compound  symmetry  system  theory  remark  substitution energy E_sub [eV]
Nb3Mo5  Im-3m  Zr dopant on a Nb site, 1/12 substitution  r2SCAN  -  0.42
Cd2ZnSe3  P3m1  In dopant on a Cd site (site 2 of 2), 1/8 substitution  LDA  doubtful: it includes the strain energy of another functional's geometry  0.77
PtPd3Ni4Si8  Pm  Co dopant on a Ni site (10-fold site), 1/8 substitution  PBEsol  -  -0.24
cadmium selenide  Fm-3m  S dopant on a Se site, 1/27 substitution  HSE06  -  0.03
stannite Cu2HgGeS4  -  Ca dopant on a Hg site, 1/4 substitution  r2SCAN  -  -3.72
GaAl6P4As3  Imm2  Ge dopant on a P site (site 2 of 2), 1/8 substitution  SevenNet-0 (machine-learned potential)  -  1.42
U3As4  I-43d  Sb substituting for As, 1 in 16  PBEsol  -  1.13
rock-salt InSe  Fm-3m  Ca substituting for In, 1 in 16  HSE06  doubtful: it includes the strain energy of another functional's geometry  -3.06
MnGa5  I4/mcm  Ge dopant on a Ga site (9-fold site), 1/20 substitution  r2SCAN+rVV10  doubtful: it includes the strain energy of another functional's geometry  0.13
HfZrTiS6  P3m1  N substituting for S (site 1 of 6), 1 in 24  rVV10  doubtful  1.54
magnesium aluminate spinel  -  Sr dopant on a Mg site, 1/8 substitution  HSE06  doubtful: it includes the strain energy of another functional's geometry  2.18
ScIn2AlN4  Amm2  Zr dopant on a Sc site, 1/4 substitution  PBEsol  -  0.70